Calculated properties

Crystal	System	Method	Remark	NQCC C_Q for ¹⁷O [MHz]	Asymmetry η_Q of the quadrupole coupling tensor
amorphous Ga-Zn oxide (Ga:Zn = 1:1)	O atom (of a hydroxyl; neighbours Zn at 1.96 Å (which has 4 O), Ga at 2.11 Å (5 O), Zn at 2.27 Å (5 O); H at 0.974 Å; 0.97 Å from the defect) at interstitial H (charge -1; as a hydroxyl; nearest metals Zn at 2.4 Å, Zn at 2.5 Å, Ga at 2.6 Å, Ga at 2.8 Å and Zn at 3.0 Å)	LAK on r2SCAN geometries	such values missed their lab check; a learned potential made the glass; metals trap two of the electrons; includes a lasting rearrangement of the glass	-6.14	0.17